DFT results

crystal & symmetry & theory & result & measured \\
\hline
Si & P2221 & DFT (r2SCAN) & m_h* along a 0.41 m₀; hole eff. mass (b direction) 0.48 m₀; hole effective mass along the c axis 1.1 m₀ & Si (Fd-3m): hole mass 0.49 m_e (300 K), hole mass 0.537 m_e \\
Sr4Rh2ZrO9 & P321, No. 150 & DFT (r2SCAN) & hole effective mass along the c axis 9.6 m₀ & - \\
Sr2PI & R-3m, No. 166 & r²SCAN+rVV10 & effective mass of holes in the a–b plane 2.7 m₀; hole effective mass along the c axis 4.5 m₀ & - \\
Na2CrSiO4(CO3) & P21/m, No. 11 & r²SCAN+U & hole eff. mass (b direction) 1.8 m₀; m_h* along a 5.6 m₀ & - \\
NiRhSe6 & P-1, No. 2 & DFT (r2SCAN) & m_h at 4° to the (100) plane normal 1.6 m₀; hole effective mass at 20° from [011] 3.0 m₀; hole effective mass at 19° from the b axis 7.8 m₀ & - \\
C10H13BiI2O2 & C2/c, No. 15 & r²SCAN+rVV10 & hole eff. mass (5° from ab-plane normal) 1.4 m₀; valence-band hole effective mass at an angle of 5° to a 2.9 m₀; hole eff. mass (b direction) 14 m₀ & - \\
Pb2Cu3B4O11 & P2/c, No. 13 & DFT (r2SCAN) & hole eff. mass (b direction) 7.2 m₀; hole eff. mass (5° from ab-plane normal) 33 m₀ & - \\
C2H10F10N2Np2 & C2/c, No. 15 & r²SCAN+rVV10 & hole effective mass along the c axis 9.7 m₀; hole eff. mass (b direction) 20 m₀ & - \\
Na3Sr2PaS6 & C2/m, No. 12 & r²SCAN+rVV10 & m_h at 2° to the (100) plane normal 1.5 m₀; hole eff. mass (b direction) 1.8 m₀; m_h* (2° from c) 2.4 m₀ & - \\
C2H2O4·2H2O & P21/c, No. 14 & r²SCAN+rVV10 & hole effective mass at 16° from [10−1] 3.2 m₀; hole eff. mass (b direction) 25 m₀ & - \\
Sr3Ca5Mn8O24 & P4/mmm, No. 123 & r²SCAN+U & effective mass of holes in the a–b plane 0.96 m₀; hole effective mass along the c axis 8.1 m₀ & - \\
Ac2UNpO8 & P-1, No. 2 & DFT (r2SCAN) & hole effective mass at 14° from [111] 29 m₀; hole effective mass at 17° from [11−1] 33 m₀; hole effective mass at 9° from [1−10] 36 m₀ & - \\